[HSE06@PBE] MgZnSnO4 [Imma]: calculated band-gap energy = 2.76 eV
[DFT (r2SCAN)] LaSc2N3 [P-3m1]: calculated band-gap energy = 0.18 eV